DFT results

According to HSE06+D3, a sheet of ZnPS3 (R-3) (layer number N = 1) has an average nearest-neighbor distance of 2.127 Å, a vertical distance between the top and bottom atoms of 3.205 Å and a cell length a of 5.952 Å.

At the hybrid DFT (HSE06) level, the (10-11) surface of KSnF3 (R-3) (5.3 Å film) shows an average nearest-neighbor distance of 2.159 Å, a film thickness (nucleus to nucleus) of 5.019 Å and a separation of the closest pair of atoms of 2.049 Å.

At the DFT (r2SCAN) level, a (110)-oriented surface of Sc5Co4Ga (P4/mmm) (4.4 Å thick layer) shows an average nearest-neighbor distance of 2.547 Å, a film thickness (nucleus to nucleus) of 2.630 Å and a separation of the closest pair of atoms of 2.474 Å.

According to DFT (PBEsol), a (001) film of MoCoGe (thickness ≈ 14 Å, indices referred to the ordered cell, Hf substituted for the outermost Mo) has an average nearest-neighbor distance of 2.411 Å, a vertical distance between the top and bottom atoms of 12.93 Å and a d_NN between a substituted site and the rest of the film of 2.628 Å.